DFT results

Within r2SCAN, YMg$_{5}$Ag [Cmcm] is found to have an Y-site V$_{zz}$ of 4.42 ×10²¹ V/m², an asymmetry parameter η of the Y EFG tensor of 0.14, an Ag-site V$_{zz}$ of -4.68 ×10²¹ V/m² and an asymmetry parameter η of the Ag EFG tensor of 0.36.
Sc5Co4Sn [P4/mmm] was studied in r2SCAN, where its Sn-site V$_{zz}$ equals -11.6 ×10²¹ V/m² and its asymmetry parameter η of the Sn EFG tensor equals 0.00.
Within r2SCAN, CoAu$_{3}$Zn$_{4}$ [P4/mmm] is found to have a Co-site V$_{zz}$ of 2.23 ×10²¹ V/m², an asymmetry parameter η of the Co EFG tensor of 0.00, an abs(C$_{Q}$) for Co of 22.6 MHz and a highest Co NQR frequency of 4.85 MHz.
Within r2SCAN, Mg3Pd2Ag2 [C2/m] is found to have a Pd-site V$_{zz}$ of -4.01 ×10²¹ V/m², an asymmetry parameter η of the Pd EFG tensor of 0.30, an abs(C$_{Q}$) for Pd of 63.9 MHz, a highest Pd NQR frequency of 18.8 MHz, an Ag-site V$_{zz}$ of -2.29 ×10²¹ V/m² and an asymmetry parameter η of the Ag EFG tensor of 0.38.
Within r2SCAN+rVV10, C19H11NO2 [Pc] is found to have a N-site V$_{zz}$ of -7.96 ×10²¹ V/m², an asymmetry parameter η of the N EFG tensor of 0.11, an abs(C$_{Q}$) for N of 3.93 MHz and a highest N NQR frequency of 3.06 MHz.
Within r2SCAN, CaLaAl$_{2}$Si$_{2}$ [P$\bar{3}$m1] is found to have a Ca-site V$_{zz}$ of 0.51 ×10²¹ V/m², an asymmetry parameter η of the Ca EFG tensor of 0.00, an abs(C$_{Q}$) for Ca of 0.503 MHz, a highest Ca NQR frequency of 0.108 MHz, a La-site V$_{zz}$ of 5.03 ×10²¹ V/m² and an asymmetry parameter η of the La EFG tensor of 0.00.
Within r2SCAN, Ba3Zn9In2 [Immm] is found to have an In-site V$_{zz}$ of -2.01 ×10²¹ V/m², an asymmetry parameter η of the In EFG tensor of 0.91, an abs(C$_{Q}$) for In of 37.5 MHz and a highest In NQR frequency of 5.81 MHz.
Sr$_{3}$Pd$_{2}$Sn$_{3}$ [C2/m] was studied in r2SCAN, where its Pd-site V$_{zz}$ equals 13.8 ×10²¹ V/m², its asymmetry parameter η of the Pd EFG tensor equals 0.56, its abs(C$_{Q}$) for Pd equals 221 MHz and its highest Pd NQR frequency equals 62.9 MHz.
La5PtGa2 [Pbam] was studied in r2SCAN, where its Ga-site V$_{zz}$ equals 2.65 ×10²¹ V/m², its asymmetry parameter η of the Ga EFG tensor equals 0.45, its abs(C$_{Q}$) for Ga equals 11.0 MHz and its highest Ga NQR frequency equals 5.66 MHz.
Y$_{2}$CrFe [R3m] was studied in r2SCAN, where its Cr-site V$_{zz}$ equals 0.78 ×10²¹ V/m², its asymmetry parameter η of the Cr EFG tensor equals 0.00, its abs(C$_{Q}$) for Cr equals 2.83 MHz, its highest Cr NQR frequency equals 1.41 MHz, its Fe-site V$_{zz}$ equals 0.23 ×10²¹ V/m² and its asymmetry parameter η of the Fe EFG tensor equals 0.00.
CaCo$_{9}$Si$_{4}$ [I4/mcm] was studied in r2SCAN, where its Ca-site V$_{zz}$ equals 0.91 ×10²¹ V/m², its asymmetry parameter η of the Ca EFG tensor equals 0.00, its abs(C$_{Q}$) for Ca equals 0.900 MHz, its highest Ca NQR frequency equals 0.193 MHz, its Si-site V$_{zz}$ equals -2.19 ×10²¹ V/m² and its asymmetry parameter η of the Si EFG tensor equals 0.88.
Within r2SCAN+U, K$_{3}$Ca$_{2}$MoO$_{6}$ [C2/m] is found to have a Ca-site V$_{zz}$ of 3.43 ×10²¹ V/m², an asymmetry parameter η of the Ca EFG tensor of 0.23, an abs(C$_{Q}$) for Ca of 3.39 MHz, a highest Ca NQR frequency of 0.722 MHz, a Mo-site V$_{zz}$ of 5.84 ×10²¹ V/m² and an asymmetry parameter η of the Mo EFG tensor of 0.18.
Sr$_{2}$Pt$_{4}$Ge$_{3}$Sb [P$\bar{4}$m2] was studied in r2SCAN, where its Sr-site V$_{zz}$ equals 1.40 ×10²¹ V/m², its asymmetry parameter η of the Sr EFG tensor equals 0.44, its abs(C$_{Q}$) for Sr equals 10.4 MHz, its highest Sr NQR frequency equals 1.70 MHz, its Sb-site V$_{zz}$ equals -16.6 ×10²¹ V/m² and its asymmetry parameter η of the Sb EFG tensor equals 0.00.
LuCuS2 [Pnma] was studied in r2SCAN, where its Lu-site V$_{zz}$ equals -1.97 ×10²¹ V/m², its asymmetry parameter η of the Lu EFG tensor equals 0.91, its abs(C$_{Q}$) for Lu equals 166 MHz, its highest Lu NQR frequency equals 32.5 MHz, its Cu-site V$_{zz}$ equals -3.24 ×10²¹ V/m² and its asymmetry parameter η of the Cu EFG tensor equals 0.18.
YPuS$_{3}$ [Pnma] was studied in r2SCAN, where its Y-site V$_{zz}$ equals -2.87 ×10²¹ V/m² and its asymmetry parameter η of the Y EFG tensor equals 0.78.
Within r2SCAN+rVV10, Sr2GaSnP [P21/m] is found to have a P-site V$_{zz}$ of -4.44 ×10²¹ V/m² and an asymmetry parameter η of the P EFG tensor of 0.97.
Within r2SCAN, CsKReF6 [P-31c] is found to have a F-site V$_{zz}$ of 10.5 ×10²¹ V/m² and an asymmetry parameter η of the F EFG tensor of 0.04.
Within r2SCAN, Sr$_{2}$YBiO$_{6}$ [C2/m] is found to have a Bi-site V$_{zz}$ of -2.84 ×10²¹ V/m², an asymmetry parameter η of the Bi EFG tensor of 0.48, an abs(C$_{Q}$) for Bi of 29.0 MHz and a highest Bi NQR frequency of 4.73 MHz.
Cs$_{2}$CdZn$_{3}$F$_{12}$ [R$\bar{3}$m] was studied in r2SCAN, where its Cs-site V$_{zz}$ equals -0.46 ×10²¹ V/m², its asymmetry parameter η of the Cs EFG tensor equals 0.00, its abs(C$_{Q}$) for Cs equals 0.038 MHz, its highest Cs NQR frequency equals 0.008 MHz, its Cd-site V$_{zz}$ equals 3.34 ×10²¹ V/m² and its asymmetry parameter η of the Cd EFG tensor equals 0.00.
Within r2SCAN+rVV10, C8H11ClCoN3O5P [C2/m] is found to have a Cl-site V$_{zz}$ of -6.51 ×10²¹ V/m², an asymmetry parameter η of the Cl EFG tensor of 0.15, an abs(C$_{Q}$) for Cl of 12.9 MHz and a highest Cl NQR frequency of 6.45 MHz.
YGa4 [P21/m] was studied in r2SCAN, where its Y-site V$_{zz}$ equals 1.04 ×10²¹ V/m² and its asymmetry parameter η of the Y EFG tensor equals 0.13.
Within r2SCAN, Ca$_{11}$InP$_{9}$ [Iba2] is found to have an In-site V$_{zz}$ of -5.90 ×10²¹ V/m², an asymmetry parameter η of the In EFG tensor of 0.30, an abs(C$_{Q}$) for In of 110 MHz and a highest In NQR frequency of 18.2 MHz.
Within r2SCAN, SrCuGaAl [R3m] is found to have an Al-site V$_{zz}$ of 2.33 ×10²¹ V/m², an asymmetry parameter η of the Al EFG tensor of 0.00, an abs(C$_{Q}$) for Al of 8.25 MHz and a highest Al NQR frequency of 2.47 MHz.
Within r2SCAN+U, iron chromite [Cmcm] is found to have a Fe-site V$_{zz}$ of 26.3 ×10²¹ V/m², an asymmetry parameter η of the Fe EFG tensor of 0.33, a Cr-site V$_{zz}$ of -3.60 ×10²¹ V/m², an asymmetry parameter η of the Cr EFG tensor of 0.36, an abs(C$_{Q}$) for Cr of 13.1 MHz and a highest Cr NQR frequency of 6.67 MHz.